Computed values

Si dangling bond back-bonded to three O atoms near the SiO$_{2}$/Si(110) interface, 4.3 Å into the amorphous SiO2 from interface 2, total charge 0, reaction: Si-H + H′2 → Si-H′ + HH′
functional: HISS + transition-state theory with a kT/h prefactor
remark: one path at one site in one model; a doubtful saddle; an unconfirmed saddle; the same calculation in HSE06 missed its lab check
log10 of the forward rate constant (s⁻¹) from the ZPE-corrected barrier at 125 °C: -20.6
log10 of the forward rate constant (s⁻¹) from the ZPE-corrected barrier at 400 °C: -6.7
log10 of the backward rate constant in s⁻¹, including ZPE correction, at 125 °C: -21.9
log10 of the backward rate constant in s⁻¹, including ZPE correction, at 400 °C: -7.4

O vacancy in the near-interface region of SiO$_{2}$ on polar-face Al$_{0.25}$Ga$_{0.75}$N, 3.0 Å into the amorphous SiO2 from interface 1, the metal face, (0001), of Al0.25Ga0.75N against SiO2, total charge 0, reaction: Si-Si + a free H atom → Si• + H-Si, or a bridge of H
functional: RPBE + transition-state theory with a kT/h prefactor
remark: one path at one site in one model; not checked against measurements
log10 of the forward rate constant (s⁻¹) from the ZPE-corrected barrier at 125 °C: 9.3
log10 of the forward rate constant (s⁻¹) from the ZPE-corrected barrier at 400 °C: 11.0
log10 of the backward rate constant in s⁻¹, including ZPE correction, at 125 °C: 3.1
log10 of the backward rate constant in s⁻¹, including ZPE correction, at 400 °C: 7.3

regular Si–O bond near the SiO$_{2}$/GaN interface on the polar faces, 1.3 Å into the amorphous SiO2 from interface 1, the Ga face, (0001), of GaN against SiO2, total charge 0, reaction: among the atoms of Si-O + HCl, a step that breaks O-H and forms O-H
functional: RPBE + transition-state theory with a kT/h prefactor
remark: one path at one site in one model; a more direct path may be much lower; not checked against measurements
log10 of the forward rate constant (s⁻¹) from the ZPE-corrected barrier at 125 °C: 0.9
log10 of the forward rate constant (s⁻¹) from the ZPE-corrected barrier at 400 °C: 6.0
log10 of the backward rate constant in s⁻¹, including ZPE correction, at 125 °C: -1.4
log10 of the backward rate constant in s⁻¹, including ZPE correction, at 400 °C: 4.7

germanium dangling bond with two Ge neighbors and one O neighbor, near the interface between Ge(001) and Al$_{2}$O$_{3}$, 0.3 Å into the Ge from interface 2, the lower (001) face of Ge against Al2O3, total charge 0, reaction: Ge-H + HF → Ge-F + H2
functional: RPBE + transition-state theory with a kT/h prefactor
remark: one path at one site in one model; the reactants have a lower arrangement; not checked against measurements
log10 of the forward rate constant (s⁻¹) from the ZPE-corrected barrier at 125 °C: -0.7
log10 of the forward rate constant (s⁻¹) from the ZPE-corrected barrier at 400 °C: 5.1

an O vacancy near the interface of SiO2 on Si0.5Ge0.5(001) strained to Si, 0.9 Å into the Si0.5Ge0.5 from interface 1, total charge 0, reaction: among the atoms of Si-Si + NH3, a step that breaks N-H and forms Si-H
functional: HSE06 + transition-state theory with a kT/h prefactor
remark: one path at one site in one model; a more direct path may be much lower; not checked against measurements
log10 of the forward rate constant (s⁻¹) from the ZPE-corrected barrier at 125 °C: 9.7
log10 of the forward rate constant (s⁻¹) from the ZPE-corrected barrier at 400 °C: 11.2
log10 of the backward rate constant in s⁻¹, including ZPE correction, at 125 °C: 3.4
log10 of the backward rate constant in s⁻¹, including ZPE correction, at 400 °C: 7.5

an O vacancy near the interface of amorphous ZrO2 on amorphous Al2O3, 0.1 Å into the amorphous Al2O3 from interface 1, total charge +2, reaction: H in the O vacancy + H on a nearby anion → the vacancy + H2
functional: HSE06 + transition-state theory with a kT/h prefactor
remark: one path at one site in one model; may include a change elsewhere in the stack; not checked against measurements
log10 of the forward rate constant (s⁻¹) from the ZPE-corrected barrier at 125 °C: 8.7
log10 of the forward rate constant (s⁻¹) from the ZPE-corrected barrier at 400 °C: 10.6

a regular Hf-O bond near the interface of monoclinic HfO2(001) on amorphous SiO2, 0.1 Å into the monoclinic HfO2 from interface 2, total charge 0, reaction: among the atoms of Hf-O + H2, a step that breaks Si-O and H-H and forms Si-H, Si-O and O-H
functional: r2SCAN + transition-state theory with a kT/h prefactor
remark: one path at one site in one model; a more direct path may be much lower; not checked against measurements
log10 of the forward rate constant (s⁻¹) from the ZPE-corrected barrier at 125 °C: -16.5
log10 of the forward rate constant (s⁻¹) from the ZPE-corrected barrier at 400 °C: -4.2
log10 of the backward rate constant in s⁻¹, including ZPE correction, at 125 °C: 4.2
log10 of the backward rate constant in s⁻¹, including ZPE correction, at 400 °C: 8.0

near-interface N dangling bond back-bonded to two Si for Si$_{3}$N$_{4}$ on Si(001), 1.6 Å into the amorphous Si3N4 from interface 1, total charge +1, reaction: N-H → bare N + H in a nearby bond
functional: r2SCAN + transition-state theory with a kT/h prefactor
remark: one path at one site in one model; the bonds that change differ from those named; a carrier stays in the bands, so the reacting atoms have another charge; not checked against measurements
log10 of the forward rate constant (s⁻¹) from the ZPE-corrected barrier at 125 °C: -13.7
log10 of the forward rate constant (s⁻¹) from the ZPE-corrected barrier at 400 °C: -2.6

Si dangling bond (three C back-bonds) near the nitrided SiO$_{2}$/4H-SiC(0001) and (000-1) interfaces, 0.7 Å into the 4H-SiC from interface 1, the Si face, (0001), of 4H-SiC against nitrided SiO2, total charge 0, reaction: Si-H + NH3 → Si-NH2 + H2
functional: RPBE + transition-state theory with a kT/h prefactor
remark: one path at one site in one model; an end point may not be fully relaxed; not checked against measurements
log10 of the forward rate constant (s⁻¹) from the ZPE-corrected barrier at 125 °C: 8.5
log10 of the forward rate constant (s⁻¹) from the ZPE-corrected barrier at 400 °C: 10.5

regular network Si-O bond near the interface of a-SiO$_{2}$ with an a-Y$_{2}$O$_{3}$ overlayer, 0.7 Å into the amorphous SiO2 from interface 1, total charge 0, reaction: Si-O + H2 → Si-H + H-O
functional: HISS + transition-state theory with a kT/h prefactor
remark: one path at one site in one model; may include a change elsewhere in the stack; not checked against measurements
log10 of the forward rate constant (s⁻¹) from the ZPE-corrected barrier at 125 °C: -5.9
log10 of the forward rate constant (s⁻¹) from the ZPE-corrected barrier at 400 °C: 2.0
log10 of the backward rate constant in s⁻¹, including ZPE correction, at 125 °C: -5.9
log10 of the backward rate constant in s⁻¹, including ZPE correction, at 400 °C: 2.0

normal, non-defective Si-O bond near the interface of HfO$_{2}$/SiO$_{2}$ on silicon(110), 1.0 Å into the amorphous SiO2 from interface 1, the upper (110) face of Si against SiO2, total charge 0, reaction: among the atoms of Si-O + H2, a step that breaks H-H and forms O-H and Si-H
functional: HSE06 + transition-state theory with a kT/h prefactor
remark: one path at one site in one model; a more direct path may be much lower; may include a change elsewhere in the stack; the reactants have a lower arrangement; not checked against measurements
log10 of the forward rate constant (s⁻¹) from the ZPE-corrected barrier at 125 °C: -5.0
log10 of the forward rate constant (s⁻¹) from the ZPE-corrected barrier at 400 °C: 2.6

dangling bond of Ge3≡Ge• type near the Ge(110)/GeO$_{2}$ interface, 0.9 Å into the Ge from interface 1, total charge 0, reaction: Ge• + H2 → Ge-H + H
functional: HSE06 + transition-state theory with a kT/h prefactor
remark: one path at one site in one model; the released atom ends up bonded, not free; may include a change elsewhere in the stack; not checked against measurements
log10 of the forward rate constant (s⁻¹) from the ZPE-corrected barrier at 125 °C: 2.3
log10 of the forward rate constant (s⁻¹) from the ZPE-corrected barrier at 400 °C: 6.8
log10 of the backward rate constant in s⁻¹, including ZPE correction, at 125 °C: 4.5
log10 of the backward rate constant in s⁻¹, including ZPE correction, at 400 °C: 8.2